Computed values

According to DFT-HSE06, a Si vacancy near the interface of SiO2 on Si(110) (8.6 Å into the Si from interface 1, at a site bonded to 4 Si) (remark: one site in one model; this method missed its lab check) has a vertical level above valence band of Si (charge +1 to 0) of 0.30 eV, a relaxation energy after the vertical transition (charge +1 to 0) of 0.22 eV, a vertical level above valence band of Si (charge 0 to +1) of -0.30 eV, a relaxation energy after the vertical transition (charge 0 to +1) of 0.38 eV and a mass-weighted displacement ΔQ between the charge states (+1/0) of 8.9 amu^½ Å.